Calculated properties

Formula; Symmetry; Functional; Result
CuMg5O6; C2; r2SCAN+U; "density ρ 4.16 g/cc; energy above the convex hull of competing phases 17 meV/atom"
Gd3Al5O12; Ia-3d; r2SCAN, with HSE06's ε∞; low-frequency dielectric constant 12